formula	space group	case	measured	method	remark	highest-frequency Γ mode without LO–TO splitting [cm-1]
CaCl2-type GeO2	Pnnm	at 4.5 GPa	GeO2 (rutile, P42/mnm) at ambient pressure: highest zone-centre phonon 870 cm⁻¹ (single crystal, B2g, Raman)	HSE	without LO-TO splitting	888